Q: What does PBEsol give for Ca<sub>2</sub>TiO<sub>3</sub>F<sub>2</sub> (No. 129)?
A: The formation energy is -3.45 eV/atom.

Q: What does r²SCAN give for HfTi<sub>2</sub>SiC<sub>4</sub> (No. 156) (remark: doubtful)?
A: The hole mass (harmonic mean over directions) is 1.328 m_e.

Task: estimate the rSCAN result for TaPd<sub>7</sub> (No. 139).
Answer: density of states within about 0.2 eV of the Fermi level 0.399 states/eV per atom

Task: estimate the PET-MAD-S 1.6 (machine-learned potential) result for Ag<sub>2</sub>SnGeSi<sub>2</sub>P<sub>6</sub> (No. 1) (P1-ordered, unlike-pair fraction 57%).
Answer: formation energy -0.07 eV/atom

Q: What does PET-OMAD-S (machine-learned potential) give for Hf<sub>3</sub>MoC<sub>4</sub> (No. 139)?
A: The volume is 11.6 Å³/atom.

Q: What does N12-SX give for VCoGe (F-43m)?
A: The calculated band gap is 1.56 eV.

Task: estimate the HSE06 result for HgMnF<sub>6</sub> (No. 12).
Answer: largest spin moment on one atom 2.893 μB

Task: estimate the MACE-MPA-0 (machine-learned potential) result for BaPd2Si (Pmmn).
Answer: shear modulus (Hill average) 18.12 GPa, Young's modulus (Hill average) 49.12 GPa, Poisson's ratio (Hill average) 0.355, longitudinal speed of sound in a polycrystal 3.479 km/s, transverse speed of sound in a polycrystal 1.647 km/s and elastic Debye temperature 192.6 K

Q: What does LAK give for Ga2CrTeO8 (Cmmm) (+2.4% biaxial strain in the (001) plane)?
A: The largest spin moment on one atom is 2.191 μB.

Q: What does DD-r2SCANH give for 2H-molybdenum(IV) telluride ([11-20], [0001] shear strain component = +3%)?
A: The calculated band gap is 1.13 eV.
Experiment gives unstrained MoTe2 (P63/mmc) a band gap of 1.0 eV (single crystal, resistivity versus temperature).

Task: estimate the r²SCAN result for Sc4RhAu2Ga (R-3m) (at 6 GPa).
Answer: change in volume -4.644 %

Task: estimate the r²SCAN result for AgZnGaS<sub>3</sub> (No. 8).
Answer: formation energy -0.73 eV/atom

Task: estimate the v2-sregTM result for TaWO<sub>5</sub> (No. 15).
Answer: calculated band gap 0.00 eV

Task: estimate the r2SCAN-L result for LiS<sub>2</sub> (No. 205).
Answer: volume 18.2 Å³/atom

Q: What does LDA (VWN) give for NbPtSSe<sub>3</sub> (No. 156)?
A: The density of states within about 0.2 eV of the Fermi level is 0.453 states/eV per atom.

Task: estimate the rVV10 result for SnHfMoS<sub>6</sub> (No. 156) (at p = 2 GPa).
Answer: volume 20.6 Å³/atom

Task: estimate the PBEsol result for Cu<sub>2</sub>SiSe<sub>3</sub> (No. 9) (+2.25% equibiaxial strain in (010)).
Answer: energy relative to the unstrained cell 7.936 meV/atom and mean in-plane stress, positive in tension 2.768 GPa

Q: What does PBEsol+SOC give for iron monoarsenide (No. 109)?
A: The net magnetic moment is 0.85 μB/atom.

Task: estimate the r²SCAN result for Ti4Co3 (R-3) (remark: doubtful).
Answer: formation energy -0.30 eV/atom

Q: What does MACE-MPA-0 (machine-learned potential) give for ScFeBC (P4/nmm)?
A: The shear modulus (Hill average) is 57.30 GPa, the Young's modulus (Hill average) is 149.4 GPa, the elastic constant C11 is 197.0 GPa, the elastic constant C12 is 113.5 GPa, the elastic constant C13 is 78.37 GPa and the elastic constant C33 is 208.6 GPa.

Task: estimate the vdW-DF2 result for LaH<sub>2</sub>I (No. 166).
Answer: elastic constant C33 35.07 GPa, elastic constant C44 6.85 GPa and Poisson's ratio (Hill average) 0.262

Q: What does PET-OMat-S (machine-learned potential) give for ZrCo<sub>6</sub>Ge<sub>4</sub>Si<sub>2</sub> (No. 187) (+3% equibiaxial strain in (0001))?
A: The volume is 13.5 Å³/atom.

Q: What does r²SCAN give for ScGa<sub>3</sub>Al<sub>3</sub>Sb<sub>7</sub> (No. 160)?
A: The hole mass (harmonic mean over directions) is 0.189 m_e.

Task: estimate the r2SCAN+rVV10 result for NiTe2 (P63/mmc).
Answer: density of states within about 0.2 eV of the Fermi level 0.528 states/eV per atom and energy relative to the R-3m structure 76.70 meV/atom

Q: What does TASK give for C₁₂H₈AgN₅O₃ (C2, No. 5) (under an applied pressure of 4 GPa)?
A: The mean electron effective mass is 1.95 m_e.

Task: estimate the PBEsol result for Zr<sub>4</sub>PbC<sub>2</sub>Se (No. 187) (in the unit cell of Zr<sub>4</sub>SnC<sub>2</sub>Se).
Answer: calculated band gap 0.00 eV

Task: estimate the BEEF-vdW result for Rb<sub>2</sub>NaFeH<sub>6</sub> (No. 164).
Answer: density of states within about 0.2 eV of the Fermi level 0.574 states/eV per atom, spin polarisation near the Fermi level -100 %, elastic constant C11 -11.73 GPa, elastic constant C12 49.23 GPa, elastic constant C13 -0.34 GPa and elastic constant C33 47.03 GPa

Q: What does HSE06+D3 give for C<sub>4</sub>H<sub>3</sub>As<sub>3</sub> (No. 7)?
A: The density is 2.528 g/cm³, the mean distance to the nearest neighbour is 1.358 Å, the lattice constant a is 5.740 Å, the lattice constant b is 4.447 Å, the lattice constant c is 14.26 Å and the β of the conventional cell is 95.23 °.

Q: What does HSE12s give for Sc<sub>3</sub>CoGa<sub>3</sub>Ge<sub>2</sub> (No. 189)?
A: The volume is 16.7 Å³/atom.

Task: estimate the PBEsol result for Sc<sub>4</sub>GeTe<sub>3</sub> (No. 65) (Immm-ordered, unlike-pair fraction 42%).
Answer: volume 23.6 Å³/atom

Task: estimate the rSCAN result for BeCd<sub>3</sub>Se<sub>2</sub>Te<sub>2</sub> (No. 25).
Answer: mean electron effective mass 0.12 m_e

Q: What does HSE03+SOC give for Hf<sub>3</sub>Zr<sub>3</sub>NiSb<sub>2</sub> (No. 189)?
A: The calculated band gap is 0.00 eV.